First-principles data

| Crystal | Symmetry | Case | Method | Remark | Result | lab value |
|---|---|---|---|---|---|---|
| ReCl₆ | P-31m | biaxially strained by -1% in the (0001) plane | r²SCAN+rVV10 | - | DOS near EF (about ±0.2 eV) 0.477 states/eV per atom; electron spin polarization in an energy window around EF 99.64 %; largest single-site spin moment (m_max) 0.935 μ_B; elastic strain energy 1.066 meV/atom; average of the two in-plane principal stresses (tension taken as positive) -0.521 GPa | - |
| InAl2 | P-3m1 | -3% biaxial strain in the (0001) plane | PBEsol | - | DOS near EF (about ±0.2 eV) 0.403 states/eV per atom; average Fermi velocity 13.07 10⁵ m/s; elastic strain energy 16.84 meV/atom; average of the two in-plane principal stresses (tension taken as positive) -4.011 GPa | - |
| TiCo2P2 | I4/mmm | on the lattice of ZrCo2P2 | r2SCAN | - | DOS near EF (about ±0.2 eV) 0.450 states/eV per atom; electron spin polarization in an energy window around EF -1.21 %; largest single-site spin moment (m_max) 0.687 μ_B | - |
| 1T-NbS₂ | - | - | HSE06+D3(BJ) | - | DOS near EF (about ±0.2 eV) 0.465 states/eV per atom; average Fermi velocity 5.981 10⁵ m/s | - |
| PdNi₄ | C2/m | - | WC | - | DOS near EF (about ±0.2 eV) 1.678 states/eV per atom; electron spin polarization in an energy window around EF -80.89 %; largest single-site spin moment (m_max) 0.691 μ_B | - |
| Sc3Pt | Cmcm | - | AM05 | - | DOS near EF (about ±0.2 eV) 1.532 states/eV per atom | - |
| In₃Te₂S₂ | C2/m | in the unit cell of Sc₃Te₂S₂ | r2SCAN | - | DOS near EF (about ±0.2 eV) 0.215 states/eV per atom | - |
| Ni₂InCuSn₄ | P-3m1 | - | HSE06 | - | DOS near EF (about ±0.2 eV) 0.349 states/eV per atom | - |
| SmFe₂C₂ | I4/mmm | - | AM05+U | - | DOS near EF (about ±0.2 eV) 0.715 states/eV per atom; electron spin polarization in an energy window around EF 19.86 %; largest single-site spin moment (m_max) 5.151 μ_B | - |
| TaNi | Pm-3m | in the unit cell of TaCu | HSE06 | - | DOS near EF (about ±0.2 eV) 0.550 states/eV per atom; electron spin polarization in an energy window around EF -45.30 %; largest single-site spin moment (m_max) 0.445 μ_B | - |
| Sr₃Ga | P4/mmm | - | MS-B86bl | - | DOS near EF (about ±0.2 eV) 0.878 states/eV per atom; average Fermi velocity 3.689 10⁵ m/s | - |
| Zr₂Ta₅ | I4/mmm | in the unit cell of Ti₂Ta₅ | PBEsol | - | DOS near EF (about ±0.2 eV) 1.406 states/eV per atom | - |
| L12 NbAl₃ | - | - | WC | - | DOS near EF (about ±0.2 eV) 0.551 states/eV per atom; average Fermi velocity 5.306 10⁵ m/s | - |
| MnTeS2 | R-3m | -1% biaxial strain in the (0001) plane | r²SCAN-L | - | DOS near EF (about ±0.2 eV) 0.692 states/eV per atom; average Fermi velocity 3.892 10⁵ m/s; electron spin polarization in an energy window around EF -40.44 %; largest single-site spin moment (m_max) 2.105 μ_B | - |
| Pu₂O₂Se | P-3m1 | - | LDA | doubtful | DOS near EF (about ±0.2 eV) 1.914 states/eV per atom; electron spin polarization in an energy window around EF 99.33 % | - |
| MoSn₂S₄Se₂ | C2/m | - | rev-vdW-DF2 | - | DOS near EF (about ±0.2 eV) 0.460 states/eV per atom; electron spin polarization in an energy window around EF 34.32 %; largest single-site spin moment (m_max) 0.645 μ_B | - |
| A15 W | - | [110] axis strained uniaxially by -1% | LDA | doubtful | DOS near EF (about ±0.2 eV) 0.372 states/eV per atom | - |
| Ta₃V₃In₂ | I4mm | - | AM05 | - | DOS near EF (about ±0.2 eV) 0.700 states/eV per atom | - |
| LaLu₂Ni₄Zn₂ | C2/m | - | r2SCAN | - | DOS near EF (about ±0.2 eV) 0.606 states/eV per atom | - |
| Nb₇Ni | Im-3m | - | BEEF-vdW | - | DOS near EF (about ±0.2 eV) 1.015 states/eV per atom; modulus of rigidity (Hill average) 56.99 GPa; Young's modulus E in the Hill approximation 153.8 GPa; elastic constant C11 267.6 GPa; elastic constant C12 120.5 GPa; elastic constant C44 48.02 GPa | - |
| PdS | P6₃/mmc | - | r2SCAN | - | DOS near EF (about ±0.2 eV) 0.468 states/eV per atom; average Fermi velocity 4.043 10⁵ m/s; elastic constant C11 135.4 GPa; elastic constant C12 150.9 GPa; elastic constant C13 113.8 GPa; elastic constant C33 209.4 GPa | - |
| hexagonal Co₂Ge | - | - | LDA | - | DOS near EF (about ±0.2 eV) 1.088 states/eV per atom | - |
| Fe3CoNi4 | P4/mmm | - | PBEsol | - | DOS near EF (about ±0.2 eV) 0.762 states/eV per atom; electron spin polarization in an energy window around EF -47.17 %; largest single-site spin moment (m_max) 2.536 μ_B; magnetocrystalline anisotropy energy E_MCA (positive favors an easy axis) 0.036 meV/atom; MAE per unit volume (positive for easy-axis anisotropy) 0.540 MJ/m³; orbital magnetic moment of the most magnetic element 0.052 μ_B | - |
| MAX-phase Mo₂GaC | - | [0001] axis strained uniaxially by -0.8% | MS0 | - | DOS near EF (about ±0.2 eV) 0.527 states/eV per atom; elastic strain energy -1.789 meV/atom; σ (uniaxial, tension positive) -1.298 GPa | - |
| Ti₃NbCN₃ | Amm2 | - | LAK | - | DOS near EF (about ±0.2 eV) 0.339 states/eV per atom | - |
| Sc₂FeAl₄Ge₂ | I4/mmm | - | r2SCAN | - | DOS near EF (about ±0.2 eV) 0.410 states/eV per atom; modulus of rigidity (Hill average) 61.40 GPa; Young's modulus E in the Hill approximation 153.4 GPa; elastic constant C11 182.5 GPa; elastic constant C12 58.71 GPa; elastic constant C13 58.15 GPa | - |
| Sc2FeGa4Sn2 | I4/mmm | +1.5% biaxial strain in the (001) plane | r2SCAN | - | DOS near EF (about ±0.2 eV) 0.245 states/eV per atom; elastic strain energy 4.171 meV/atom; average of the two in-plane principal stresses (tension taken as positive) 2.283 GPa | - |
| Cs₂Eu₂PAs | P4mm | in the unit cell of Cs₂Ca₂PAs | PBEsol | - | DOS near EF (about ±0.2 eV) 3.171 states/eV per atom; electron spin polarization in an energy window around EF 99.97 %; largest single-site spin moment (m_max) 6.608 μ_B | - |
| La₂ZrO₂ | I4/mmm | - | PBEsol | - | DOS near EF (about ±0.2 eV) 1.567 states/eV per atom; modulus of rigidity (Hill average) 22.50 GPa; Young's modulus E in the Hill approximation 57.50 GPa; elastic constant C11 82.39 GPa; elastic constant C12 37.43 GPa; elastic constant C13 26.19 GPa | - |
| Sn3NbN | Pm-3m | - | HSE06 | - | DOS near EF (about ±0.2 eV) 0.440 states/eV per atom | - |
| Co | Pm-3n | - | r²SCAN-L | - | DOS near EF (about ±0.2 eV) 1.164 states/eV per atom; electron spin polarization in an energy window around EF -79.03 %; largest single-site spin moment (m_max) 1.763 μ_B | Co (P63/mmc): ordered moment = 1.72 μB (for Co, 0 K, neutron diffraction) |
| VNb₅Sn₂ | P-4m2 | +1.6% biaxial strain parallel to (100), zero out-of-plane strain | r2SCAN | doubtful: the cells may differ in a second way, such as a distortion that only some of them made, so their differences needn't come from the stated change | DOS near EF (about ±0.2 eV) 1.303 states/eV per atom; elastic strain energy 7.888 meV/atom; average of the two in-plane principal stresses (tension taken as positive) 5.206 GPa | - |